DFT results

An O atom (neighbours Zn at 1.92 Å (which has 4 O), Zn at 2.08 Å (4 O), In at 2.16 Å (5 O), In at 2.28 Å (5 O); 3.24 Å from the defect) at an O vacancy (charge +2; the missing O was bonded to 1 In, 1 Ga and 1 Zn; nearest metals In at 2.6 Å, Zn at 2.7 Å, Zn at 2.8 Å, Ga at 2.9 Å and In at 3.1 Å) in amorphous InGaZnO₄ cooled from the melt at 270 K/ps (1 eV broadening, energy scale calibrated to ZnO's measured peak) was studied in r²SCAN with a full core hole (remark: such values missed their lab check; a learned potential made the glass; includes a lasting rearrangement of the glass), where its O K-edge XANES onset energy at σ = 0.25 Mb equals 531.66 eV, its normalized first moment of the O K-edge XAS spectrum over 528–548 eV equals 538.37 eV, its oxygen K-edge absorption peak energy (1st of 3 peaks) equals 534.2 eV, its position of the 2nd of 3 oxygen K-edge absorption peaks equals 537.6 eV and its O K-edge XAS peak energy E_peak (3rd of 3) equals 546.0 eV.
Within r²SCAN with half a core hole, the mean spectrum of 8 random O atoms in amorphous Ga-Zn-O with Ga:Zn = 2:1 (defect-free, quenched sample 6, 1 eV broadening, energy scale calibrated to ZnO's measured peak) (remark: such values missed their lab check; a learned potential made the glass) is found to have an O K-edge XANES onset energy at σ = 0.25 Mb of 532.76 eV, a normalized first moment of the O K-edge XAS spectrum over 528–548 eV of 539.25 eV and an oxygen K-shell absorption peak energy E_p (only peak) of 536.9 eV.
Within r²SCAN with half a core hole, an O atom (neighbours Ga at 1.81 Å (which has 4 O), Zn at 1.90 Å (4 O), Zn at 1.95 Å (5 O)) in amorphous Ga-Zn-O with Ga:Zn = 1:2 (defect-free, quenched sample 2, 1 eV broadening, energy scale calibrated to ZnO's measured peak) (remark: such values missed their lab check; a learned potential made the glass) is found to have an O K-edge XANES onset energy at σ = 0.25 Mb of 532.45 eV, a normalized first moment of the O K-edge XAS spectrum over 528–548 eV of 538.90 eV, an oxygen K-edge absorption peak energy (1st of 2 peaks) of 535.8 eV and a position of the 2nd of 2 oxygen K-edge absorption peaks of 537.2 eV.
An O atom (of a hydroxyl; neighbours Zn at 1.99 Å (which has 4 O), Zn at 2.00 Å (4 O), Zn at 2.08 Å (4 O); H at 0.977 Å; 0.98 Å from the defect) at interstitial H (charge +1; as a hydroxyl; nearest metals Zn at 2.5 Å, Zn at 2.5 Å, Zn at 2.5 Å, Zn at 2.6 Å and Zn at 2.7 Å) in amorphous In-Zn-O with In:Zn = 1:5 (1 eV broadening, energy scale calibrated to ZnO's measured peak) was studied in r²SCAN with half a core hole (remark: such values missed their lab check; a learned potential made the glass), where its O K-edge XANES onset energy at σ = 0.25 Mb equals 534.06 eV, its normalized first moment of the O K-edge XAS spectrum over 528–548 eV equals 540.27 eV, its oxygen K-edge absorption peak energy (1st of 3 peaks) equals 536.7 eV, its position of the 2nd of 3 oxygen K-edge absorption peaks equals 540.3 eV and its O K-edge XAS peak energy E_peak (3rd of 3) equals 543.7 eV.
An O atom (neighbours Ga at 1.88 Å (which has 4 O), Ga at 1.93 Å (4 O), In at 2.13 Å (6 O); 1.45 Å from the defect) at an O vacancy (charge +2; the missing O was bonded to 1 In and 2 Ga; nearest metals Ga at 1.7 Å, In at 2.3 Å, Ga at 2.9 Å, Ga at 3.0 Å and In at 3.5 Å) in amorphous 3:2:1 indium-gallium-zinc oxide (1 eV broadening, energy scale calibrated to ZnO's measured peak) was studied in r²SCAN with half a core hole (remark: such values missed their lab check; a learned potential made the glass), where its O K-edge XANES onset energy at σ = 0.25 Mb equals 532.20 eV, its normalized first moment of the O K-edge XAS spectrum over 528–548 eV equals 538.57 eV, its oxygen K-edge absorption peak energy (1st of 2 peaks) equals 534.8 eV and its position of the 2nd of 2 oxygen K-edge absorption peaks equals 537.8 eV.
An O atom (neighbours Ga at 1.82 Å (which has 4 O), Ga at 1.88 Å (4 O), Zn at 1.96 Å (3 O); 2.97 Å from the defect) at an O vacancy (charge 0; the missing O was bonded to 1 In and 2 Zn; nearest metals Zn at 1.8 Å, In at 1.8 Å, Zn at 1.8 Å, In at 3.4 Å and In at 3.4 Å) in amorphous 1:3:2 indium-gallium-zinc oxide (1 eV broadening, energy scale calibrated to ZnO's measured peak) was studied in r²SCAN with a full core hole (remark: such values missed their lab check; a learned potential made the glass), where its O K-edge XANES onset energy at σ = 0.25 Mb equals 532.56 eV, its normalized first moment of the O K-edge XAS spectrum over 528–548 eV equals 538.71 eV, its oxygen K-edge absorption peak energy (1st of 2 peaks) equals 534.0 eV and its position of the 2nd of 2 oxygen K-edge absorption peaks equals 537.0 eV.
An O atom (neighbours Ga at 1.89 Å (which has 4 O), Ga at 1.90 Å (4 O), Ga at 2.02 Å (5 O), Ga at 2.05 Å (5 O); 3.69 Å from the defect) at an O vacancy (charge +2; the missing O was bonded to 3 Ga; nearest metals Ga at 1.8 Å, Ga at 1.9 Å, Ga at 2.6 Å, Ga at 3.2 Å and Ga at 3.3 Å) in amorphous Ga-Zn oxide (Ga:Zn = 5:1) (1 eV broadening, energy scale calibrated to ZnO's measured peak) was studied in r²SCAN with a full core hole (remark: such values missed their lab check; a learned potential made the glass; includes a lasting rearrangement of the glass), where its O K-edge XANES onset energy at σ = 0.25 Mb equals 533.57 eV, its normalized first moment of the O K-edge XAS spectrum over 528–548 eV equals 538.94 eV, its oxygen K-edge absorption peak energy (1st of 3 peaks) equals 536.0 eV, its position of the 2nd of 3 oxygen K-edge absorption peaks equals 538.0 eV and its O K-edge XAS peak energy E_peak (3rd of 3) equals 540.1 eV.